At the r²SCAN level, SrRhGa2 (Cmcm) (remark: metallic, and in good metals electrons carry most of the heat) shows a K/μ of 2.09, a speed of sound (longitudinal) of 3.97 km s⁻¹, a transverse speed of sound of 2.15 km s⁻¹, an average acoustic velocity of 2.40 km s⁻¹, a θ_D of 257 K and a minimum phonon thermal conductivity of 0.60 W/(m K).

According to r²SCAN, Ca₃Hf₃WN₈ (No. 166) has a K/μ of 1.35, a speed of sound (longitudinal) of 6.57 km s⁻¹, a transverse speed of sound of 4.01 km s⁻¹, an average acoustic velocity of 4.43 km s⁻¹, a θ_D of 557 K and a minimum phonon thermal conductivity of 1.4 W/(m K).

According to r²SCAN, Sc₄Rh₃Ag (No. 123) (remark: metallic, and in good metals electrons carry most of the heat) has a K/μ of 2.43, a speed of sound (longitudinal) of 5.22 km s⁻¹, a transverse speed of sound of 2.69 km s⁻¹, an average acoustic velocity of 3.01 km s⁻¹, a θ_D of 346 K and a minimum phonon thermal conductivity of 0.88 W/(m K).

According to r²SCAN, Ca₂CuAg (No. 38) (remark: metallic, and in good metals electrons carry most of the heat) has a K/μ of 2.20, a speed of sound (longitudinal) of 3.91 km s⁻¹, a transverse speed of sound of 2.08 km s⁻¹, an average acoustic velocity of 2.33 km s⁻¹, a θ_D of 236 K and a minimum phonon thermal conductivity of 0.52 W/(m K).

According to r2SCAN+rVV10, BaMgS₂ (No. 62) has a K/μ of 2.00, a speed of sound (longitudinal) of 4.66 km s⁻¹, a transverse speed of sound of 2.55 km s⁻¹, an average acoustic velocity of 2.85 km s⁻¹, a θ_D of 286 K and a minimum phonon thermal conductivity of 0.62 W/(m K).

At the r²SCAN level, Al₂Ge₂O₇ (No. 12) shows a K/μ of 2.49, a speed of sound (longitudinal) of 8.06 km s⁻¹, a transverse speed of sound of 4.12 km s⁻¹, an average acoustic velocity of 4.62 km s⁻¹, a θ_D of 624 K and a minimum phonon thermal conductivity of 1.9 W/(m K).

At the r²SCAN level, LiGaSiO₄ (No. 146) shows a K/μ of 2.24, a speed of sound (longitudinal) of 6.73 km s⁻¹, a transverse speed of sound of 3.56 km s⁻¹, an average acoustic velocity of 3.98 km s⁻¹, a θ_D of 523 K and a minimum phonon thermal conductivity of 1.5 W/(m K).

At the r²SCAN level, Ti₅Sn₂N₃ (No. 166) (remark: metallic, and in good metals electrons carry most of the heat) shows a K/μ of 1.89, a speed of sound (longitudinal) of 6.60 km s⁻¹, a transverse speed of sound of 3.67 km s⁻¹, an average acoustic velocity of 4.09 km s⁻¹, a θ_D of 514 K and a minimum phonon thermal conductivity of 1.4 W/(m K).

At the r2SCAN+U level, ScVSbO6 (C2/c) shows a K/μ of 1.98, a speed of sound (longitudinal) of 7.61 km s⁻¹, a transverse speed of sound of 4.18 km s⁻¹, an average acoustic velocity of 4.66 km s⁻¹, a θ_D of 618 K and a minimum phonon thermal conductivity of 1.8 W/(m K).

At the r²SCAN level, hexagonal nickel selenide shows a K/μ of 2.28, a speed of sound (longitudinal) of 4.64 km s⁻¹, a transverse speed of sound of 2.44 km s⁻¹, an average acoustic velocity of 2.73 km s⁻¹, a θ_D of 322 K and a minimum phonon thermal conductivity of 0.83 W/(m K).

According to r²SCAN, SrPtGa6 (P4/mmm) (remark: metallic, and in good metals electrons carry most of the heat) has a K/μ of 2.37, a speed of sound (longitudinal) of 4.04 km s⁻¹, a transverse speed of sound of 2.10 km s⁻¹, an average acoustic velocity of 2.35 km s⁻¹, a θ_D of 260 K and a minimum phonon thermal conductivity of 0.63 W/(m K).

At the r²SCAN level, Fe8Co2Ga (C2/m) (remark: metallic, and in good metals electrons carry most of the heat) shows a K/μ of 1.99, a speed of sound (longitudinal) of 5.99 km s⁻¹, a transverse speed of sound of 3.28 km s⁻¹, an average acoustic velocity of 3.66 km s⁻¹, a θ_D of 479 K and a minimum phonon thermal conductivity of 1.3 W/(m K).

At the r²SCAN level, CaLa₉Sn₂ (No. 123) (remark: metallic, and in good metals electrons carry most of the heat) shows a K/μ of 1.76, a speed of sound (longitudinal) of 2.99 km s⁻¹, a transverse speed of sound of 1.70 km s⁻¹, an average acoustic velocity of 1.89 km s⁻¹, a θ_D of 173 K and a minimum phonon thermal conductivity of 0.34 W/(m K).

At the r2SCAN+rVV10 level, LiHgPaCl₆ (No. 163) shows a K/μ of 2.04, a speed of sound (longitudinal) of 1.85 km s⁻¹, a transverse speed of sound of 1.01 km s⁻¹, an average acoustic velocity of 1.12 km s⁻¹, a θ_D of 103 K and a minimum phonon thermal conductivity of 0.21 W/(m K).

According to r²SCAN, La6AlBi (P4/mmm) (remark: metallic, and in good metals electrons carry most of the heat) has a K/μ of 2.03, a speed of sound (longitudinal) of 3.14 km s⁻¹, a transverse speed of sound of 1.71 km s⁻¹, an average acoustic velocity of 1.91 km s⁻¹, a θ_D of 179 K and a minimum phonon thermal conductivity of 0.36 W/(m K).

According to r²SCAN, Zr₃Al₃C₅ (No. 194) (remark: metallic, and in good metals electrons carry most of the heat) has a K/μ of 1.24, a speed of sound (longitudinal) of 9.11 km s⁻¹, a transverse speed of sound of 5.68 km s⁻¹, an average acoustic velocity of 6.26 km s⁻¹, a θ_D of 809 K and a minimum phonon thermal conductivity of 2.1 W/(m K).